r²SCAN gives monoclinic Sr2Cu2Ga3 (C2/m) a dNN(Cu–Ga) of 2.48 Å and a dNN(Sr–Cu) of 3.10 Å.